Computed values

crystal & symmetry & functional & Drude plasma frequency [eV] & RMS Fermi velocity [×10⁵ m/s] & figure of merit ρ_0λ [×10⁻¹⁶ Ω m²] & minimum plasma frequency [eV] & maximum plasma frequency [eV] & best-axis ρλ [×10⁻¹⁶ Ω m²] \\
\hline
Y8NSe3S3 & R-3m & r²SCAN & 2.42 & 4.17 & 37.3 & 1.65 & 2.72 & 29.5 \\